DFT results

zircon-type hafnium(IV) silicate, Sn dopant on a Hf site, N↑ − N↓ equivalent to 1 μB at q = -1 and 0 μB at q = -2 | DFT (r2SCAN) (remark: one charge is never the lowest (negative U); such values missed their lab check) | reorganisation energy λ for q = -1, starting at the q = -2 equilibrium geometry 1.21 eV | S (q = -1, from the q = -2 geometry) 24 | effective phonon energy ħΩ in charge state -1, along the -1/-2 configuration coordinate 44 meV | reorganisation energy λ for q = -2, starting at the q = -1 equilibrium geometry 1.22 eV | S (q = -2, from the q = -1 geometry) 25 | effective phonon energy ħΩ in charge state -2, along the -1/-2 configuration coordinate 42 meV
rutile SnO2 (space group P42/mnm), Pd on Sn's site, net spin 1 μB at charge +1 and 0 μB at charge 0 | HISS (remark: such values missed their lab check) | reorganisation energy λ for q = +1, starting at the q = 0 equilibrium geometry 1.11 eV | S (q = +1, from the q = 0 geometry) 34 | effective phonon energy ħΩ in charge state +1, along the +1/0 configuration coordinate 28 meV | reorganisation energy λ for q = 0, starting at the q = +1 equilibrium geometry 1.18 eV | S (q = 0, from the q = +1 geometry) 31 | effective phonon energy ħΩ in charge state 0, along the +1/0 configuration coordinate 33 meV
wurtzite BeO (space group P63mc), vacancy of Be, net spin 2 μB at charge 0 and 1 μB at charge -1 | hybrid DFT (HSE06) (remark: such values missed their lab check) | reorganisation energy λ for q = 0, starting at the q = -1 equilibrium geometry 0.91 eV | S (q = 0, from the q = -1 geometry) 9.3 | effective phonon energy ħΩ in charge state 0, along the 0/-1 configuration coordinate 83 meV | reorganisation energy λ for q = -1, starting at the q = 0 equilibrium geometry 0.97 eV | S (q = -1, from the q = 0 geometry) 9.0 | effective phonon energy ħΩ in charge state -1, along the 0/-1 configuration coordinate 97 meV
InGaZnO₄ (indium gallium zinc oxide) (space group P2/m), complex formed by an In vacancy defect and a Si dopant on a Ga site, ordered-cation cell, In site, coordination number 6 (O), d_avg = 2.19 Å, M = 1 μB (q = -1), M = 0 μB (q = -2) | DFT (r2SCAN) (remark: from an extrapolated curve; such values missed their lab check) | reorganisation energy λ for q = -1, starting at the q = -2 equilibrium geometry 0.35 eV | S (q = -1, from the q = -2 geometry) 7.1
GaAs (gallium monoarsenide), Ga-on-As antisite, N↑ − N↓ equivalent to 0 μB at q = 0 and 1 μB at q = -1 | hybrid DFT (HSE06) (remark: the spin is unsure; such values missed their lab check) | reorganisation energy λ for q = 0, starting at the q = -1 equilibrium geometry 0.20 eV | S (q = 0, from the q = -1 geometry) 16 | effective phonon energy ħΩ in charge state 0, along the 0/-1 configuration coordinate 12 meV | reorganisation energy λ for q = -1, starting at the q = 0 equilibrium geometry 0.44 eV | S (q = -1, from the q = 0 geometry) 21 | effective phonon energy ħΩ in charge state -1, along the 0/-1 configuration coordinate 20 meV
anatase TiO2 (space group I41/amd), Mn on Ti's site, net spin 4 μB at charge -1 and 5 μB at charge -2 | DD-r2SCAN (remark: a lower electronic state was found; from an extrapolated curve; such values missed their lab check) | reorganisation energy λ for q = -2, starting at the q = -1 equilibrium geometry 1.24 eV | S (q = -2, from the q = -1 geometry) 30
low quartz (silicon(IV) oxide), complex formed by a P dopant on a Si site and a Mg dopant on a Si site, N↑ − N↓ equivalent to 1 μB at q = 0 and 0 μB at q = -1 | DD-r2SCAN (remark: such values missed their lab check) | reorganisation energy λ for q = 0, starting at the q = -1 equilibrium geometry 1.54 eV | S (q = 0, from the q = -1 geometry) 36 | effective phonon energy ħΩ in charge state 0, along the 0/-1 configuration coordinate 36 meV | reorganisation energy λ for q = -1, starting at the q = 0 equilibrium geometry 1.72 eV | S (q = -1, from the q = 0 geometry) 35 | effective phonon energy ħΩ in charge state -1, along the 0/-1 configuration coordinate 43 meV
zinc blende GeSi, Ag dopant on a Ge site | hybrid DFT (HSE06) (remark: unreliable, as a larger cell changes the relaxation energy greatly) | Franck-Condon shift dFC for capture of an electron by a center of charge 0 0.19 eV
C (space group Fd-3m), O on C's site next to a vacancy of C, net spin 1 μB at charge +1 and 2 μB at charge 0 | DD-r2SCAN (remark: may be a broken-symmetry spin state; such values missed their lab check) | reorganisation energy λ for q = +1, starting at the q = 0 equilibrium geometry 0.12 eV | S (q = +1, from the q = 0 geometry) 1.3 | effective phonon energy ħΩ in charge state +1, along the +1/0 configuration coordinate 88 meV | reorganisation energy λ for q = 0, starting at the q = +1 equilibrium geometry 0.11 eV | S (q = 0, from the q = +1 geometry) 1.3 | effective phonon energy ħΩ in charge state 0, along the +1/0 configuration coordinate 84 meV
rhombohedral LaAlO3 (space group R-3c), N on O's site, net spin 1 μB at charge +2 and 2 μB at charge +1, in a metastable form at charge +1 | hybrid DFT (HSE06) (remark: one charge is never the lowest (negative U); a lower electronic state was found; from an extrapolated curve; such values missed their lab check) | reorganisation energy λ for q = +1, starting at the q = +2 equilibrium geometry 1.39 eV | S (q = +1, from the q = +2 geometry) 53
GaN (gallium mononitride), complex formed by a Ga vacancy defect and a Si dopant on a Ga site, N↑ − N↓ equivalent to 1 μB at q = -1 and 0 μB at q = -2 | HISS (remark: such values missed their lab check) | reorganisation energy λ for q = -1, starting at the q = -2 equilibrium geometry 0.71 eV | S (q = -1, from the q = -2 geometry) 16 | effective phonon energy ħΩ in charge state -1, along the -1/-2 configuration coordinate 39 meV | reorganisation energy λ for q = -2, starting at the q = -1 equilibrium geometry 0.75 eV | S (q = -2, from the q = -1 geometry) 16 | effective phonon energy ħΩ in charge state -2, along the -1/-2 configuration coordinate 43 meV
Si (elemental silicon), complex formed by substitutional Te and substitutional Bi, N↑ − N↓ equivalent to 0 μB at q = +3 and 1 μB at q = +2 | DFT (r2SCAN) (remark: one charge is never the lowest (negative U); the pair isn't bound at some charges; one charge would lose its carrier to a band; such values missed their lab check) | reorganisation energy λ for q = +3, starting at the q = +2 equilibrium geometry 0.18 eV | S (q = +3, from the q = +2 geometry) 16 | effective phonon energy ħΩ in charge state +3, along the +3/+2 configuration coordinate 11 meV | reorganisation energy λ for q = +2, starting at the q = +3 equilibrium geometry 0.10 eV | S (q = +2, from the q = +3 geometry) 12 | effective phonon energy ħΩ in charge state +2, along the +3/+2 configuration coordinate 8 meV
alpha-Al2O3 (space group R-3c), Pt on Al's site, net spin 1 μB at charge -4 and 0 μB at charge -5 | DD-r2SCAN (remark: it has rearranged away from the named sites; one charge is never the lowest (negative U); the same atoms are lower as another defect; an unsure charge correction; such values missed their lab check) | reorganisation energy λ for q = -4, starting at the q = -5 equilibrium geometry 2.01 eV | reorganisation energy λ for q = -5, starting at the q = -4 equilibrium geometry 2.52 eV
beta-gallium sesquioxide (space group C2/m), complex formed by an O vacancy defect and a C dopant on an O site, at O sites with 3 Ga neighbors (average 1.91 Å) and 4 Ga neighbors (average 2.01 Å), spin moment 1 μB in the -1 charge state and 0 μB in the -2 charge state, with the -2 charge state in a metastable structure | DD-r2SCAN (remark: one charge is never the lowest (negative U); such values missed their lab check) | reorganisation energy λ for q = -1, starting at the q = -2 equilibrium geometry 1.17 eV | S (q = -1, from the q = -2 geometry) 35 | effective phonon energy ħΩ in charge state -1, along the -1/-2 configuration coordinate 28 meV | reorganisation energy λ for q = -2, starting at the q = -1 equilibrium geometry 1.10 eV | S (q = -2, from the q = -1 geometry) 33 | effective phonon energy ħΩ in charge state -2, along the -1/-2 configuration coordinate 27 meV
4H-carborundum (space group P6₃mc), complex formed by an interstitial H atom and an As dopant on a Si site, hexagonal Si site, spin moment 0 μB in charge state +2 and 1 μB in charge state +1, metastable in charge state +1 | DD-r2SCAN (remark: one charge is never the lowest (negative U); the pair isn't bound at some charges; from an extrapolated curve; such values missed their lab check) | reorganisation energy λ for q = +1, starting at the q = +2 equilibrium geometry 1.49 eV
monoclinic hafnium(IV) oxide (space group P2₁/c), complex formed by an interstitial H atom and a Ti dopant on a Hf site, N↑ − N↓ equivalent to 1 μB at q = 0 and 0 μB at q = -1, higher-lying local minimum at q = 0 | DFT (r2SCAN) (remark: one charge is never the lowest (negative U); such values missed their lab check) | reorganisation energy λ for q = 0, starting at the q = -1 equilibrium geometry 2.62 eV
bixbyite diindium trioxide, N dopant on an O site, N↑ − N↓ equivalent to 0 μB at q = +1 and 1 μB at q = 0 | HISS (remark: one charge is never the lowest (negative U); a lower electronic state was found; such values missed their lab check) | reorganisation energy λ for q = +1, starting at the q = 0 equilibrium geometry 2.28 eV
beta-trisilicon tetranitride, complex formed by a P dopant on a Si site and a P dopant on a Si site, N↑ − N↓ equivalent to 0 μB at q = +2 and 1 μB at q = +1 | DD-r2SCAN (remark: one charge is never the lowest (negative U); the pair isn't bound at some charges; such values missed their lab check) | reorganisation energy λ for q = +2, starting at the q = +1 equilibrium geometry 2.23 eV | S (q = +2, from the q = +1 geometry) 32 | effective phonon energy ħΩ in charge state +2, along the +2/+1 configuration coordinate 66 meV | reorganisation energy λ for q = +1, starting at the q = +2 equilibrium geometry 1.30 eV | S (q = +1, from the q = +2 geometry) 24 | effective phonon energy ħΩ in charge state +1, along the +2/+1 configuration coordinate 50 meV
cubic Y2O3 (space group Ia-3), Hf on Y's site, on the Y site with 6 O neighbours at a mean 2.28 Å, net spin 1 μB at charge 0 and 0 μB at charge -1, in a metastable form at charge -1 | DD-r2SCAN (remark: a lower electronic state was found; such values missed their lab check) | reorganisation energy λ for q = 0, starting at the q = -1 equilibrium geometry 0.96 eV | S (q = 0, from the q = -1 geometry) 23 | effective phonon energy ħΩ in charge state 0, along the 0/-1 configuration coordinate 35 meV | reorganisation energy λ for q = -1, starting at the q = 0 equilibrium geometry 0.77 eV | S (q = -1, from the q = 0 geometry) 19 | effective phonon energy ħΩ in charge state -1, along the 0/-1 configuration coordinate 32 meV
wurtzite AlN (space group P63mc), Ga on Al's site next to a vacancy of Al, net spin 1 μB at charge -2 and 0 μB at charge -3, in a metastable form at charge -2 | DFT (r2SCAN) (remark: such values missed their lab check) | reorganisation energy λ for q = -2, starting at the q = -3 equilibrium geometry 0.50 eV | S (q = -2, from the q = -3 geometry) 9.6 | effective phonon energy ħΩ in charge state -2, along the -2/-3 configuration coordinate 38 meV | reorganisation energy λ for q = -3, starting at the q = -2 equilibrium geometry 0.67 eV | S (q = -3, from the q = -2 geometry) 13 | effective phonon energy ħΩ in charge state -3, along the -2/-3 configuration coordinate 44 meV
monoclinic zirconium(IV) oxide (space group P2₁/c), Be dopant on a Zr site, N↑ − N↓ equivalent to 1 μB at q = -1 and 0 μB at q = -2 | DD-r2SCAN (remark: it has rearranged away from the named sites; one charge is never the lowest (negative U); from an extrapolated curve; such values missed their lab check) | reorganisation energy λ for q = -1, starting at the q = -2 equilibrium geometry 1.23 eV | S (q = -1, from the q = -2 geometry) 29
MgO (space group Fm-3m), Sn on Mg's site, net spin 1 μB at charge +1 and 0 μB at charge 0 | DD-r2SCAN (remark: one charge is never the lowest (negative U); such values missed their lab check) | reorganisation energy λ for q = +1, starting at the q = 0 equilibrium geometry 1.47 eV | S (q = +1, from the q = 0 geometry) 19 | effective phonon energy ħΩ in charge state +1, along the +1/0 configuration coordinate 74 meV | reorganisation energy λ for q = 0, starting at the q = +1 equilibrium geometry 1.51 eV | S (q = 0, from the q = +1 geometry) 19 | effective phonon energy ħΩ in charge state 0, along the +1/0 configuration coordinate 76 meV
quartz-type germanium(IV) oxide, Y dopant on a Ge site, N↑ − N↓ equivalent to 1 μB at q = 0 and 0 μB at q = -1 | DD-r2SCAN (remark: the same atoms are lower as another defect; such values missed their lab check) | reorganisation energy λ for q = 0, starting at the q = -1 equilibrium geometry 1.52 eV | reorganisation energy λ for q = -1, starting at the q = 0 equilibrium geometry 2.17 eV
zircon-type ZrSiO₄, interstitial H atom, N↑ − N↓ equivalent to 1 μB at q = 0 and 0 μB at q = -1, higher-lying local minimum at q = 0 | DFT (r2SCAN) (remark: one charge is never the lowest (negative U); such values missed their lab check) | reorganisation energy λ for q = 0, starting at the q = -1 equilibrium geometry 1.75 eV | reorganisation energy λ for q = -1, starting at the q = 0 equilibrium geometry 2.23 eV